First-principles data

With HSE06, we obtain for Cl_O-Ca_Zr in monoclinic zirconium dioxide in P21/c (charge 0, spin 1/2, on the O site with 3 Zr at a mean 2.09 Å, about C1 symmetry, nucleus: Zr with 7 O at 2.07 to 2.29 Å and 1 Cl at 2.87 Å, 2.13 Å from the atom with the most spin) (remark: this charge is never the stable one; the isotropic part is numerically unsure by about 3 MHz; the isotropic part lacks core polarization) an isotropic ⁹¹Zr HFCC of 7.73 MHz.

With PBEsol on r2SCAN geometries, we obtain for one impact of a neutral 25 eV Ar atom on hydroxylated monoclinic HfO2(001), with 7.6 bridging OH per nm², after adding 7.6 HF per nm² (incident along the normal, aimed at a point 0.1 Å from the highest Hf atom, on a line that passes 0.70 Å from F at the top and 1.99 Å from H at the top, slab at 0 K, at the moment of the greatest force on the projectile) (remark: not checked against measurements; one trajectory, not a mean) a potential energy referenced to the undisturbed surface and a distant projectile of 7.07 eV.